First-principles data

## amorphous SiO2 surface bearing 4.1 OH groups per nm², reaction O-H* + MoO2Cl2 → O-MoO2Cl* + HCl at a full inhibitor layer of (diethylamino)trimethylsilane (bound by SiMe3(NEt2) + H* → SiC3H9* + C4H11N; 2.8 per nm²), less one molecule per cell,, A = 1.45 nm² per cell
rev-vdW-DF2//r2SCAN+rVV10 results
remark: not checked against measurements; one patch of a glass that a learned potential made; the slab has a lower form
transition-state energy (relative to the separated reactants): 0.34 eV
activation barrier (from the adsorbed state): 0.75 eV
reaction energy (from the separated reactants to the adsorbed products): -0.18 eV
reaction energy (from the separated reactants to the separated products): 0.19 eV

## H-covered silicon (001) surface with 2×1 periodicity, apart from the reaction site, containing one subsurface Ga atom just under the reaction site, reaction SiHCl3(g) → SiHCl2* + Cl* (dissociative adsorption) at the two atoms of one dimer (bare Si and bare Si), A = 2.36 nm² per surface cell
r2SCAN+rVV10 results
length of the new Si-Si bond in the product: 2.33 Å
length of the new Cl-Si bond in the product: 2.08 Å

## Ca6Cu2Sn7 [C2/m], r2SCAN structure, axes b < c < a
r2SCAN with spin–orbit coupling + Boltzmann transport with a constant mean free path results
remark: the same calculation in r2SCAN missed its lab check; so anisotropic that a polycrystal's value can lie far from the mean
apparent carrier density from the size of the mean Hall coefficient at 295 K: 0.570 ×10²² cm⁻³
Hall mobility at 295 K per nm of mean free path: 3.48 cm²/(V s)

## β-Si3N4(0001) bearing 6.0 NH2 groups and 6.0 NH groups per nm², reaction N-GaEt2* + NH3 → N-GaEt(NH2)* + C2H6 (co-reactant's ligand exchange; following N-H* + GaEt3 → N-GaEt2* + C2H6; the grafted Ga is bonded to one N and one NH2 of the surface), A = 1.50 nm² per surface cell
rev-vdW-DF2//r2SCAN+rVV10 results
remark: not checked against measurements
adsorption energy before reaction (negative if bound): -0.41 eV
reaction energy (from the separated reactants to the separated products): -0.66 eV
reaction energy (from the separated reactants to the separated products, at the best site found): -0.78 eV
reaction energy (from the separated reactants to the adsorbed products, before desorption): -0.86 eV
desorption energy of the gaseous product: 0.20 eV

## near-interface O vacancy in the nitrided SiO2/4H-SiC system on the polar (0001) and (000-1) faces, defect 4.6 Å deep in amorphous SiO2 from interface no. 1, nitridated SiO2 on the Si face of (0001) 4H-SiC, at a site bound to 2 Si
HISS results
remark: one site in one model; a metastable level in HSE06; the same calculation in HSE06 missed its lab check
transition level above valence band of 4H-SiC (+2/+1): 0.75 eV

## H–Si(111) (one Si–H bond per top-layer atom), surface Si atom (bonded to H and 2 Si, and to O of the adsorbate; 0.3 Å above the adsorbate-free surface's top heavy atom) beside reacted MoO2Cl2 (split into Cl2MoO (on H and Si) and O (on Si)), adsorbate coverage of 0.87 per nm²
HSE06 ΔSCF on r2SCAN+rVV10 geometries results
remark: its lab check passed, but had no case like this; other products may be lower
core-level Si 2p3/2 binding energy (from the vacuum level of the adsorbate-free surface, calibrated to one measured line): 105.00 eV
core-level Si 2p3/2 binding-energy shift (relative to the substrate's own line): 0.94 eV

## non-crystalline In–Ga–Zn oxide with [In]:[Ga]:[Zn] = 4:2:3, H atom (of a hydroxyl; nearest O at 0.977 and 1.99 Å; its O has Ga at 1.97 Å (which has 4 O), Zn at 1.97 Å (4 O), In at 2.33 Å (6 O)) at interstitial H (charge -1; as a hydroxyl; nearest metals Ga at 2.4 Å, Zn at 2.5 Å, Ga at 2.8 Å, Ga at 2.9 Å and In at 3.0 Å)
LAK on r2SCAN geometries results
remark: such values missed their lab check, which had only other elements; a learned potential made the glass; it may ionize in a larger cell; metals trap two of the electrons, and in HSE06 such forms are almost never as stable as charge +1; includes a lasting rearrangement of the glass
quadrupole coupling C_Q of ²H: 0.259 MHz
field-gradient asymmetry η: 0.07

## hydroxylated α-Al2O3(0001), with 15.3 bridging OH per nm², band of the O-H stretch of hydrogen-bonded OH bonded to two Al (the lower in wavenumber of 2 such; one mode per cell) at the reacting site after the step O-H* + Hf(MeCp)2Me(OMe) → O-Hf(MeCp)2(OMe)* + CH4, 1.4 nm² cell
r2SCAN+rVV10 results
remark: the product may have lower forms
mean length of the stretching bonds: 0.971 Å
Cartesian force constant between the bond's two atoms (along the bond): 42.4 eV/Å²
hydrogen-bond length from H to O: 1.70 Å